First-principles data

| Formula | Space group | System | experimental value | Method | Remark | Result |
|---|---|---|---|---|---|---|
| ordered Sn0.75Ge0.25O2 | Pmmm, #47 | (010) in-plane biaxial strain of -1% | - | PBEsol | - | electron effective mass 0.19 electron masses |
| CoFeInZr | F-43m, #216 | - | - | PET-OMat-S (machine-learned potential) | without LO-TO splitting | highest zone-center phonon 218 cm⁻¹ |
| ordered Ga0.6Al0.4As | I-4m2, #119 | (001) in-plane biaxial strain of +1% | Ga0.6Al0.4As (alloy, F-43m): band gap = 1.92 eV (film, 296 K, band-edge photoluminescence peak energy, composition by AES) | HSE06 | doubtful: the k-mesh, or the interpolation on it, may be too coarse | computed smallest direct gap 1.675 eV |
| CGe5Si10 | P3m1, #156 | (0001) in-plane biaxial strain of +2% | - | AM05 | - | computed band gap 0.00 eV |
| Cs3PS2Se | Cm, #8 | Cm ordered phase, 33% dissimilar pairs | - | HSE06 | - | energy relative to the Cm order with 67% unlike pairs 1.148 meV/atom |
| Sn2Pb3Si3 | Amm2 | +0.75% biaxial strain in the (001) plane | - | HSE06 | doubtful: the k-mesh, or the interpolation on it, may be too coarse | density of states within about 0.2 eV of the Fermi level 0.084 states/eV per atom |
| MgPb2SeTe2 | Immm, #71 | - | - | LDA | doubtful: it includes the strain energy of another functional's geometry | formation energy -0.55 eV per atom |
| rhombohedral graphite (C) | - | +2% [0001] uniaxial strain | unstrained C (phase not stated): refractive index = 2.42 (at 589 nm, coordination 4) | r²SCAN | - | reflectance at 589 nm 26.89 %; refractive index at 589 nm 2.501; extinction coefficient at 589 nm 1.194; refractive index at 193 nm 0.836; extinction coefficient at 193 nm 0.618 |
| Ir3PdSi4Sm2 | P-4m2, #115 | - | - | HSEsol | - | computed band gap 0.00 eV |
| Al4NPSb2 | I-42m, #121 | - | - | MACE-MPA-0 (machine-learned potential) | - | elastic constant C44 33.63 GPa; Poisson's ratio (Hill average) 0.368; longitudinal speed of sound in a polycrystal 5.477 km/s; transverse speed of sound in a polycrystal 2.499 km/s; elastic Debye temperature 302.9 K |
| BiPTeZn | R-3m, #166 | - | - | r2SCAN+D3(BJ) | - | hole mass (harmonic mean over directions) 0.306 m_e |
| ordered Hf0.5Zr1.5PbAs | P3m1, #156 | - | - | optB86b-vdW | - | density of states within about 0.2 eV of the Fermi level 0.768 states/eV per atom |